DFT results

Compound; Symmetry; Functional; Isotropic shear modulus μ (Hill approximation) [GPa]; Young's modulus E in the Hill approximation [GPa]; Second-order elastic constant C11 [GPa]; Second-order elastic constant C12 [GPa]; Second-order elastic constant C13 [GPa]; Second-order elastic constant C33 [GPa]
Cd3ZnSe4; I-42m; Stillinger-Weber (force field); 31.26; 79.29; 90.79; 39.79; 40.33; 91.11
GaHgSbTe; #160; PET-OMAD-S (machine-learned potential); 18.43; 48.40; 67.95; 27.16; 29.13; 84.28